Computed values

* ZnPdF6 (R-3, #148), gallium dopant on a zinc site, 1 of 4 replaced: PBEsol+U net spin moment of the cell 0.934 μB, largest spin moment on one atom 0.193 μB
* TaSiTe (P4/nmm, #129): r2SCAN+D3(BJ) theoretical band gap 0.0 eV
* SnPb4S5 (C2/m, #12): r2SCAN lattice constant a 13.94 Å, lattice constant b 4.203 Å, lattice constant c 10.29 Å, density 7.009 g/cm³, mean distance to the nearest neighbour 2.950 Å, β of the conventional cell 119.5 °
* SrPd2Sb2 (P4/nmm), (100) surface, 9.3 Å film: MS-B86bl (remark: doubtful: it includes the strain energy of another functional's geometry) surface energy 0.7 J/m²
* Co9B2Si4 (I-42m, #121), neutral cobalt vacancy (12-fold site), 30-atom supercell, referenced to the pure elements: PBEsol formation energy 1.4 eV
* Cd2Zn4S3Se3 (Pmm2), Te substituting for Se (site 2 of 3), 1 in 6: PBEsol substitution energy 0.7 eV
* UK2F6(10-10) surface (P-62m, #189), thickness t = 5.7 Å: HISS electron affinity 0.7 eV
* ordered W0.75Mo0.25 (P4/mmm, #123), neutral interstitial oxygen, supercell size: 32 atoms: r2SCAN density of states within about 0.4 eV of the Fermi level 0.477 states/eV per atom
* MoTiSi4 (C2/m, #12): HSE06 density of states within about 0.4 eV of the Fermi level 0.345 states/eV per atom
* K3TaSe2Po2 (Fmm2): HSE06 lattice constant a 11.26 Å, lattice constant b 12.56 Å, lattice constant c 8.741 Å
* AlTi5HfC3 (R3m, #160), niobium dopant on a hafnium site, 1 of 4 replaced: PET-OMat-S (machine-learned potential) substitution energy 0.1 eV
* Hf3Fe2Si4(0 1 0) surface (C2/m, #12), thickness t = 5.8 Å: r2SCAN magnetic moment 0.5 μB per atom
* HfZrNb2Sn2 (I4mm), (100) surface, 8.0 Å film: PBEsol surface energy 2.1 J/m²
* MnK2H6 (Fm-3m, #225): HSE06+BSE binding energy of the lowest direct exciton 3.171 eV, energy of the lowest bright exciton 1.587 eV
* H6PNO4 (I-42d, #122), carbon dopant on a nitrogen site, 1 of 4 replaced: PBEsol net spin moment of the cell 1 μB, largest spin moment on one atom 0.100 μB
* hexagonal TiBaO3, hydrogen dopant on an oxygen site (site 1 of 2), 1 of 18 replaced: optPBE-vdW (remark: doubtful) net spin moment of the cell 0.366 μB, largest spin moment on one atom 0.093 μB
* ordered MgBr0.5I1.5 (Pm, #6), nanosheet, 2 ML: LDA hole mass (harmonic mean over directions) 0.489 m_e
* Au2Ag8Zn, (001) film, about 12 Å thick (on the ordered crystal's own axes): PBEsol work function 4.4 eV
* Mo3TiSi2C6 (P3m1, #156), niobium dopant on a titanium site, 1 of 4 replaced: PBEsol density of states within about 0.4 eV of the Fermi level 0.441 states/eV per atom
* Zn3Hg2Cd2Te7 (Cm, #8), bismuth dopant on a tellurium site (site 2 of 7), 1 of 21 replaced: PBEsol substitution energy 1.6 eV
* NiV2Si2 (C2/m, #12): r2SCAN density of states within about 0.4 eV of the Fermi level 0.586 states/eV per atom
* B2 PdMn (Pm-3m, #221), chromium dopant on a manganese site, 1 of 16 replaced: HSE12s density of states within about 0.4 eV of the Fermi level 0.354 states/eV per atom, spin polarisation near the Fermi level -0.82 %, net spin moment of the cell 0.221 μB, largest spin moment on one atom 4.650 μB
* Ni8Ge (I4/mmm, #139), neutral interstitial hydrogen, supercell size: 27 atoms: r2SCAN (remark: doubtful: the average over energy may be far from the value at the Fermi level itself, and can even change the other way) spin polarisation near the Fermi level -57.63 %
* AlGa2AsSb2 (Pm, #6), silicon dopant on a gallium site (site 3 of 4), 1 of 8 replaced: r2SCAN (remark: doubtful) substitution energy 1.5 eV